Computed values

| Compound | Space group | Case | Method | Remark | Result |
|---|---|---|---|---|---|
| the gas-phase dissociative ionization e⁻ + AsH(NEt2)2 → As(NEt2)2 + H⁺ + 2 e⁻ | - | - | ωB97M-V//ωB97X-D3(BJ) | not checked against measurements | thermodynamic threshold (T = 0 K) 16.27 eV |
| amorphous In-Ga oxide (In:Ga = 3:1) | - | O atom (bonded to 2 In and 1 Ga; 3.01 Å from the defect) at an O vacancy with one H 2.6 Å away (charge -1; as H on metal; the missing O was bonded to 3 In; the metals nearest to the vacant site are In at 1.6 Å, In at 2.2 Å, In at 2.5 Å, In at 2.8 Å and Ga at 3.0 Å) | LAK on r²SCAN geometries | such values missed their lab check; a learned potential made the glass; it may ionize in a larger cell; metals trap two of the electrons, and in HSE06 such forms are almost never as stable as charge +1 | C_Q(¹⁷O) 4.18 MHz |
| hexagonal gallium nitride | - | complex formed by a F-on-N substitution and a P-on-N substitution (F_{N}–P_{N}), charge +2, Cs symmetry, local vibrational mode: the 3rd highest of 4, in a phonon gap | RPBE at r²SCAN's lattice | its lab check passed, but had no case like this | vibrational wavenumber in the harmonic approximation using a cell with 72 sites and a single k point 451 1/cm |
| a regular Si-O bond near the interface of SiO2 on Si(001) | - | 0.7 Å into the amorphous SiO2 from interface 1, total charge 0, reaction: among the atoms of Si-O + HCl, a step that breaks Cl-H and forms Si-Cl and O-H | RPBE + transition-state theory with a kT/h prefactor | one path at one site in one model; a more direct path may be much lower; not checked against measurements | common logarithm of the forward rate coefficient in s⁻¹, with zero-point correction, at 125 °C -10.0; common logarithm of the forward rate coefficient in s⁻¹, with zero-point correction, at 400 °C -0.4 |
| hexagonal La2O3 | P-3m1 | F on O's site next to N on O's site, charge -1, spin 1/2, on the O site with 6 La at a mean 2.73 Å and the O site with 4 La at a mean 2.39 Å, about Cs symmetry, nucleus: O with 4 La at 2.32 to 2.46 Å, 2.46 Å from the atom with the most spin, mean of 2 alike | HSE06 | this charge is never the stable one; the defect's images may have set the spin's place; the sign means little, as η is near 1 | ¹⁷O quadrupole coupling constant 1.04 MHz; quadrupole asymmetry parameter 0.96 |
| the aqueous cleavage of the Si-O bond of SiF3-OPO(OH)2 (a cluster model of phosphosilicate glass) by water (helped by H3PO4) | - | 3 further explicit waters, etchant at 1 mol/L, associative path | r²SCAN-D4/SMD//B3LYP-D4 | this method missed its lab check; the change with temperature is unreliable | log10(k_Eyring/s⁻¹) per bond at 80 °C with 1 mol/L etchant 7.7; log10(k_Eyring/s⁻¹) per bond at 160 °C with 1 mol/L etchant 8.5 |
| pre-reactive complex for the protonolysis reaction Hf(OH)2I2 + H2O → Hf(OH)3I + HI in the gas phase | - | singlet | PW6B95-D3(BJ)//ωB97X-D3(BJ) | not checked against measurements | relative enthalpy at 298 K (vs. separated reactants) -61.9 kJ/mol |
| HfB2 (hafnium diboride) | P6/mmm | Ir hopping between interstitial positions | PBEsol on r²SCAN geometries | not checked against measurements | activation energy for migration within the (001) plane 3.88 eV; upper-bound activation energy for migration in three dimensions 4.49 eV; true interstitial energy above the ground-state configuration on a host lattice site 3.57 eV; activation energy for migration as a true interstitial, with no stop on a host atom's site 0.32 eV |
| amorphous InGaZnO4 | - | O atom (bonded to 1 Ga and 3 Zn; 2.88 Å from the defect) at interstitial H (charge +1; as a hydroxyl; nearest metals Zn at 2.6 Å, In at 2.6 Å, Ga at 2.6 Å, In at 2.7 Å and Zn at 2.8 Å) | HSE06 on r²SCAN geometries | such values missed their lab check; a learned potential made the glass; includes a lasting rearrangement of the glass | C_Q(¹⁷O) -2.58 MHz |
| additional W atom in phosphosilicate glass (PSG) containing one P atom for every eight Si atoms | - | charge +1, Fermi level at mid-gap, mean over cells' lowest sites | r2SCAN | not checked against measurements; the glass is a bond-switching model | incorporation energy with respect to bulk W 3.77 eV; incorporation energy relative to an isolated W atom -4.15 eV |
| cubic boron arsenide | F-43m | Co-on-B substitution (Co_{B}), charge -1, 3 unpaired electrons | PBEsol (partly with r²SCAN force constants) + T-matrix | not checked against measurements; leaves out scattering by the defect's spin or reorientation; from a small supercell, whose images affect the defect strongly | frequency of the lowest phonon-scattering resonance, sharp or broad, determined from scattering phase shifts 3.5 THz |
| clean Al(111) surface after addition of 4.8 Br/nm² | - | recoil ejection of AlBr from the surface, kick along the outward normal to the group AlBr as a whole with ligands that it shared with its neighbours, which has 7 Al-Al and 1 Br-Al bonds to the surface and whose Al lies 3.38 Å below the highest atom, 0.83 nm² cell at 0 K, one trajectory after a recoil of 3.276 eV | r²SCAN molecular dynamics | - | displacement of the most displaced slab atom as the departing AlBr clears the surface 0.30 Å |